| Compound | Symmetry | Case | Theory | Remark | Result |
|---|---|---|---|---|---|
| Pb4CdS5 | I4/mmm, #139 | - | MACE-MPA-0 (machine-learned potential) | - | polycrystalline shear modulus in the Voigt-Reuss-Hill approximation 20.40 GPa; E_VRH 52.31 GPa; elastic constant C11 71.49 GPa; elastic constant C12 39.39 GPa; elastic constant C13 12.69 GPa; elastic constant C33 88.16 GPa |
| RhGeS | P21/c, #14 | on the lattice of RhSnS | HSE06 hybrid DFT | - | calculated direct band gap 0.499 eV; median energy of optical transitions 2.091 eV |
| MoFeCoGe | F-43m, #216 | - | MACE-MPA-0 (machine-learned potential) | without LO-TO splitting | highest optical phonon frequency at Γ 190 1/cm |
| Hf7NbC2N2 | Pmm2, #25 | - | MACE-MPA-0 (machine-learned potential) | without LO-TO splitting | highest optical phonon frequency at Γ 532 1/cm |